With r2SCAN+rVV10, we obtain for BCl3 on am-Ta2O5 with a surface OH concentration of 4.7×10¹⁴ cm⁻² (undissociated, 0.79 molecules/nm²) (remark: one small patch, and a learned potential made the glass; the surface is metastable, as it has a lower form) a deformation energy of the surface of 0.82 eV, an E(adsorbate in adsorbed geometry) − E(relaxed free adsorbate) of 1.67 eV, an interaction term of the adsorption energy, with adsorbate and surface in their deformed geometries of -4.15 eV, a non-local van der Waals contribution to the adsorption energy of -0.27 eV, an adsorption ΔZPE of 0.03 eV and a top harmonic vibrational wavenumber of the adsorbate of 973 1/cm.

With r2SCAN+rVV10, we obtain for MoF6 on anatase TiO2(101) after fluorination to 5.2 terminal and 5.2 bridging F per nm² (undissociated, 0.86 molecules/nm²) a deformation energy of the surface of 0.00 eV, an E(adsorbate in adsorbed geometry) − E(relaxed free adsorbate) of 0.00 eV, an interaction term of the adsorption energy, with adsorbate and surface in their deformed geometries of -0.32 eV and a non-local van der Waals contribution to the adsorption energy of -0.22 eV.

With r2SCAN+rVV10, we obtain for acetic acid adsorbed on AlN(10-10), with one F on each top Al and one H on each top N (undissociated, 1.08 molecules/nm²) a deformation energy of the surface of 0.12 eV, an E(adsorbate in adsorbed geometry) − E(relaxed free adsorbate) of 0.05 eV, an interaction term of the adsorption energy, with adsorbate and surface in their deformed geometries of -1.08 eV and a non-local van der Waals contribution to the adsorption energy of -0.22 eV.

With r2SCAN+rVV10, we obtain for EtSH adsorbed on hydroxylated α-Al2O3(0001), with 5.1 terminal OH and 5.1 bridging OH per nm² (undissociated, 0.73 molecules/nm²) a deformation energy of the surface of 0.26 eV, an E(adsorbate in adsorbed geometry) − E(relaxed free adsorbate) of 0.01 eV, an interaction term of the adsorption energy, with adsorbate and surface in their deformed geometries of -0.96 eV and a non-local van der Waals contribution to the adsorption energy of -0.31 eV.

Calculations on MeOH adsorbed on Si(100)-(2×1), with one Br on each dimer atom (undissociated, 0.85 molecules/nm²) with r2SCAN+rVV10 yield a deformation energy of the surface of 0.00 eV, an E(adsorbate in adsorbed geometry) − E(relaxed free adsorbate) of 0.00 eV, an interaction term of the adsorption energy, with adsorbate and surface in their deformed geometries of -0.27 eV, a non-local van der Waals contribution to the adsorption energy of -0.12 eV, an adsorption ΔZPE of 0.03 eV and a top harmonic vibrational wavenumber of the adsorbate of 3770 1/cm.

With r2SCAN+rVV10, we obtain for dimethylamine on a pristine TaC(100) surface (undissociated, 0.78 molecules/nm²) a deformation energy of the surface of 0.12 eV, an E(adsorbate in adsorbed geometry) − E(relaxed free adsorbate) of 0.03 eV, an interaction term of the adsorption energy, with adsorbate and surface in their deformed geometries of -1.57 eV and a non-local van der Waals contribution to the adsorption energy of -0.35 eV.

With r2SCAN+rVV10, we obtain for O3 adsorbed on GaAs(110), with one OH on each top Ga and one H on each top As (coverage 0.74 per nm², intact) (remark: the surface is metastable, as it has a lower form; at best metastable, as a reacted form is lower in r2SCAN+rVV10; a bond of the surface opens) a deformation energy of the surface of 2.44 eV, an E(adsorbate in adsorbed geometry) − E(relaxed free adsorbate) of 1.67 eV, an interaction term of the adsorption energy, with adsorbate and surface in their deformed geometries of -6.03 eV, a non-local van der Waals contribution to the adsorption energy of -0.19 eV, an adsorption ΔZPE of 0.03 eV and a top harmonic vibrational wavenumber of the adsorbate of 1000 1/cm.

Calculations on WCl5 on (2×1) Si0.5Ge0.5(100) with the dimer dangling bonds saturated by chlorine, one Cl per dimer atom (undissociated, 0.82 molecules/nm²) with r2SCAN+rVV10 (remark: one random arrangement of the alloy) yield a deformation energy of the surface of 0.00 eV, an E(adsorbate in adsorbed geometry) − E(relaxed free adsorbate) of 0.00 eV, an interaction term of the adsorption energy, with adsorbate and surface in their deformed geometries of -0.40 eV, a non-local van der Waals contribution to the adsorption energy of -0.29 eV, an adsorption ΔZPE of 0.01 eV and a top harmonic vibrational wavenumber of the adsorbate of 418 1/cm.

Calculations on BCl3 on GaN(10-10) with full OH coverage of the top Ga atoms and full H coverage of the top N atoms (one per atom) (undissociated, 1.01 molecules/nm²) with r2SCAN+rVV10 (remark: at best metastable, as a reacted form is lower in r2SCAN+rVV10; a bond of the surface opens) yield a deformation energy of the surface of 2.65 eV, an E(adsorbate in adsorbed geometry) − E(relaxed free adsorbate) of 2.55 eV, an interaction term of the adsorption energy, with adsorbate and surface in their deformed geometries of -6.93 eV, a non-local van der Waals contribution to the adsorption energy of -0.38 eV, an adsorption ΔZPE of 0.02 eV and a top harmonic vibrational wavenumber of the adsorbate of 1181 1/cm.

Calculations on Hf(NEtMe)4 adsorbed on hydroxylated bixbyite In2O3(111), with 3.4 bridging OH per nm² (undissociated, 0.56 molecules/nm²) with r2SCAN+rVV10 (remark: at best metastable, as a reacted form is lower in r2SCAN+rVV10; a bond of the surface opens) yield a deformation energy of the surface of 0.89 eV, an E(adsorbate in adsorbed geometry) − E(relaxed free adsorbate) of 1.59 eV, an interaction term of the adsorption energy, with adsorbate and surface in their deformed geometries of -4.37 eV and a non-local van der Waals contribution to the adsorption energy of -1.02 eV.

Calculations on clean InAs(110) with adsorbed SiH2Cl2 (undissociated, 0.64 molecules/nm²) with r2SCAN+rVV10 (remark: at best metastable, as a reacted form is lower in r2SCAN+rVV10) yield a deformation energy of the surface of 0.02 eV, an E(adsorbate in adsorbed geometry) − E(relaxed free adsorbate) of 0.01 eV, an interaction term of the adsorption energy, with adsorbate and surface in their deformed geometries of -0.57 eV, a non-local van der Waals contribution to the adsorption energy of -0.28 eV, an adsorption ΔZPE of 0.02 eV and a top harmonic vibrational wavenumber of the adsorbate of 2300 1/cm.